Computed values

According to PW6B95-D3(BJ)//ωB97X-D3(BJ), the gas-phase silylation WH2Cp2 + SiH4 → WH2(SiH3)Cp + CpH (remark: not checked against measurements; the saddle lies below the separated products; part of the path wasn't followed, so the barrier may be higher; strong spin-orbit coupling is left out) has an enthalpy of activation at 298 K (triplet pathway, from separated reactants) of 248.2 kJ/mol.